Computed values

Within r2SCAN+rVV10, a tetragonal CoPt(001)/cubic Ba$_{3}$SnO(100) junction is found to have a work of separation per unit area of 2.48 J/m^2, a minimum distance across the interface d$_{min}$ of 2.78 Å and a ΔΦ (CoPt relative to Ba$_{3}$SnO) of 2.25 eV.